DFT results

1. c-BN, nitrogen-site vacancy adjacent to boron-site beryllium (V_N–Be_B), charge +1, spin 1/2, about C3v symmetry, nucleus: B with 4 N at 1.55 to 1.61 Å, 2.4 Å from the atom with the most spin, mean of 3 alike: r²SCAN on HSE06 geometries (remark: in a test radical the isotropic part was over 25% off the all-electron value) ¹¹B isotropic HFCC 4.55 MHz, axial part b of the boron-11 hyperfine tensor (where A∥ = a + 2b) 0.86 MHz